First-principles data

interstitial O2 in a-InGaZnO with In:Ga:Zn = 1:3:2, at a site beside a void where it rests at charge 0 as a triplet O2 molecule, with O bonded to no metal, and O bonded to no metal by HISS (remark: a learned potential made the glass; not checked against measurements, and a related check on crystals missed; one site in one model) => effective correlation energy U 0.33 eV
interstitial oxygen in amorphous indium gallium oxide (In:Ga = 3:1), at a site where it rests at charge 0 as a peroxide ion, with O bonded to Ga at 1.90 Å, In at 2.24 Å, In at 2.45 Å, and O bonded to In at 2.18 Å, In at 2.28 Å by HSE (remark: a learned potential made the glass; not checked against measurements, and a related check on crystals missed; a single hole may be bound too weakly; one site in one model) => effective correlation energy U -1.23 eV
interstitial oxygen in amorphous indium gallium oxide (In:Ga = 1:1), at a site where it rests at charge 0 as a peroxide ion, with O bonded to Ga at 1.92 Å, In at 2.27 Å, and O bonded to Ga at 1.91 Å, Ga at 2.05 Å by DD-PBE0 (remark: a learned potential made the glass; not checked against measurements, and a related check on crystals missed; a single hole may be bound too weakly; one site in one model) => effective correlation energy U -0.91 eV
interstitial O in amorphous Ga-Zn oxide (Ga:Zn = 1:5), at a site where it rests at charge 0 as a peroxide ion, with O bonded to Zn at 2.03 Å, Zn at 2.04 Å, and O bonded to Zn at 1.90 Å, Zn at 2.16 Å by HSE (remark: a learned potential made the glass; not checked against measurements, and a related check on crystals missed; a single hole may be bound too weakly; one site in one model) => effective correlation energy U -0.19 eV
interstitial oxygen in amorphous indium zinc oxide (In:Zn = 1:3), at a site where it rests at charge 0 as a peroxide ion, with O bonded to Zn at 2.00 Å, Zn at 2.08 Å, Zn at 2.22 Å, and O bonded to Zn at 2.04 Å, In at 2.13 Å, Zn at 2.13 Å by DD-PBE0 (remark: a learned potential made the glass; not checked against measurements, and a related check on crystals missed; a single hole may be bound too weakly; one site in one model; a lower form of another sort isn't counted) => effective correlation energy U -0.48 eV
O_i in amorphous InGaZnO4 with a low mass density of 5.53 g/cm³, at a site where it rests at charge 0 as a peroxide ion, with O bonded to Ga at 1.87 Å, Zn at 1.95 Å, and O bonded to Zn at 1.96 Å, Zn at 2.19 Å by DD-PBE0 (remark: a learned potential made the glass; not checked against measurements, and a related check on crystals missed; a single hole may be bound too weakly; one site in one model; includes a lasting rearrangement of the glass) => effective correlation energy U 0.31 eV
HfO2/SiO2 on Si(110), Si dangling bond (backed by three Si, a centre of the Pb family) near the interface, 0.8 Å into the Si from interface 1, the upper (110) face of Si against SiO2 by r²SCAN (remark: one site in one model; the same calculation in HSE06 failed its lab check) => effective correlation energy U (charge 0) 0.70 eV
a Si vacancy near the interface of SiO2 on the polar faces of 4H-SiC, 3.8 Å into the 4H-SiC from interface 2, the C face, (000-1), of 4H-SiC against SiO2, at a site bonded to 4 C by TASK (remark: one site in one model; the defect moves or rebonds away from this site; the same calculation in HSE06 missed its lab check) => effective correlation energy U (charge +1) 0.87 eV, effective correlation energy U (charge 0) -0.75 eV, effective correlation energy U (charge -1) 0.93 eV
near-interface O vacancy in Al2O3/GaN(0001), 1.1 Å into the amorphous Al2O3 from interface 2, the N face, (000-1), of GaN against Al2O3, at a site bonded to 3 Al by TASK (remark: one site in one model; the defect moves or rebonds away from this site; not converged with the cell's size; the same calculation in HSE06 missed its lab check) => effective correlation energy U (charge -1) 0.40 eV
interstitial H near the interface of amorphous SiO2 on amorphous InGaZnO4, 4.0 Å into the amorphous InGaZnO4 from interface 2, bonded to 1 O at charge +1, bonded to 1 Ga at charge -1 by HSE (remark: one site in one model; its depth differs with its charge; this method missed its lab check) => effective correlation energy U (charge 0) -4.28 eV
an O vacancy near the interface of amorphous Al2O3 on amorphous InGaZn4O7, 0.1 Å into the amorphous Al2O3 from interface 1, at a site bonded to 2 Al + 2 Zn by r²SCAN (remark: one site in one model; a nearby site is lower; a lower state of another sort isn't counted; not converged with the cell's size; a lower structure may be missing; the same calculation in HSE06 missed its lab check) => effective correlation energy U (charge +1) -0.93 eV
interstitial O in a non-crystalline In-Ga-Zn mixed oxide (In:Ga:Zn = 10:1:1 by moles of metal), at a site where it rests at charge 0 as a peroxide ion, with O bonded to Ga at 1.87 Å, In at 2.24 Å, and O bonded to In at 2.21 Å, In at 2.30 Å by r²SCAN (remark: a learned potential made the glass; not checked against measurements, and a related check on crystals missed; a single hole may be bound too weakly; one site in one model) => effective correlation energy U -1.16 eV
interstitial oxygen in amorphous indium gallium oxide (In:Ga = 2:1), at a site where it rests at charge 0 as a peroxide ion, with O bonded to Ga at 1.98 Å, In at 2.26 Å, and O bonded to In at 2.22 Å, In at 2.24 Å by HSE06 (relaxed in HSE06) (remark: a learned potential made the glass; not checked against measurements, and a related check on crystals missed; one site in one model) => effective correlation energy U -0.86 eV
interstitial O in amorphous In-Ga-Zn oxide (In:Ga:Zn = 2:3:1), at a site where it rests at charge 0 as a peroxide ion, with O bonded to Ga at 1.94 Å, In at 2.12 Å, and O bonded to Ga at 2.00 Å, In at 2.61 Å by HSE06 (relaxed in HSE06) (remark: a learned potential made the glass; not checked against measurements, and a related check on crystals missed; one site in one model; includes a lasting rearrangement of the glass) => effective correlation energy U -0.45 eV
N occupying the oxygen site in amorphous 5:1:6 In-Ga-Zn oxide, at an O site originally bonded to Ga at 1.82 Å, Zn at 1.85 Å, In at 2.06 Å by HSE06 (relaxed in HSE06) (remark: a learned potential made the glass; not checked against measurements, and a related check on crystals missed; one site in one model) => effective correlation energy U -0.26 eV
O vacancy near the amorphous Al2O3/β-Ga2O3(-201) interface, 1.9 Å into the amorphous Al2O3 from interface 2, at a site bonded to 3 Al by HSE (remark: one site in one model; a lower structure may be missing; this method missed its lab check) => effective correlation energy U (charge +1) -1.28 eV
N vacancy near the interface of SiO2 on Si3N4, 6.2 Å into the amorphous Si3N4 from interface 2, at a site bonded to 3 Si by r²SCAN (remark: one site in one model; the same calculation in HSE06 missed its lab check) => effective correlation energy U (charge -1) 0.27 eV, effective correlation energy U (charge -2) 0.17 eV
holes self-trapped as a peroxide in the +2 charge state in amorphous indium zinc oxide (In:Zn atomic ratio 5:1), on atoms within a few Å of an O site at the top of the valence band, originally bonded to Zn at 1.97 Å, Zn at 1.98 Å, In at 2.18 Å, Zn at 2.19 Å, In at 2.61 Å by HSE06 (relaxed in HSE06) (remark: a learned potential made the glass; not checked against measurements, and a related check on crystals missed; one site in one model) => effective correlation energy U -0.50 eV
V_O defect in the interface region of HfO2 on Si(001), 2.6 Å into the amorphous HfO2 from interface 2, the lower (001) face of Si against HfO2, at a site bonded to 3 Hf by r²SCAN (remark: one site in one model; a lower structure may be missing; the same calculation in HSE06 missed its lab check) => effective correlation energy U (charge +1) 0.29 eV
peroxide defect formed by hole self-trapping (charge state +2) in amorphous In-Ga-Zn-O (In:Ga:Zn = 5:1:3), on atoms within a few Å of an O site at the top of the valence band, originally bonded to Zn at 1.89 Å, In at 2.07 Å, In at 2.24 Å, In at 2.24 Å by HISS (remark: a learned potential made the glass; not checked against measurements, and a related check on crystals missed; a single hole may be bound too weakly; one site in one model) => effective correlation energy U -0.83 eV
interstitial O in a non-crystalline In-Ga-Zn mixed oxide (In:Ga:Zn = 3:1:1 by moles of metal), at a site where it rests at charge 0 as a peroxide ion, with O bonded to Zn at 2.01 Å, Zn at 2.01 Å, Zn at 2.09 Å, and O bonded to Zn at 1.95 Å, In at 2.42 Å, Zn at 2.46 Å by r²SCAN (remark: a learned potential made the glass; not checked against measurements, and a related check on crystals missed; a single hole may be bound too weakly; one site in one model) => effective correlation energy U -0.16 eV
substitutional nitrogen impurity (N_O) in an amorphous oxide of Ga and Zn in the atomic ratio 5:1, at an O site originally bonded to Ga at 1.79 Å, Ga at 1.88 Å, Ga at 1.91 Å by r²SCAN (remark: a learned potential made the glass; not checked against measurements, and a related check on crystals missed; a single hole may be bound too weakly; one site in one model) => effective correlation energy U 0.33 eV
N occupying the oxygen site in amorphous 1:2:1 In-Ga-Zn oxide, at an O site originally bonded to Ga at 1.82 Å, Ga at 1.87 Å, In at 2.08 Å by HSE06 (relaxed in HSE06) (remark: a learned potential made the glass; not checked against measurements, and a related check on crystals missed; one site in one model) => effective correlation energy U 0.94 eV
peroxide defect formed by hole self-trapping (charge state +2) in amorphous In-Ga-Zn-O (In:Ga:Zn = 1:4:1), mean over sites at the top of the valence band by HSE06 (relaxed in HSE06) (remark: a learned potential made the glass; not checked against measurements, and a related check on crystals missed) => effective correlation energy U -0.62 eV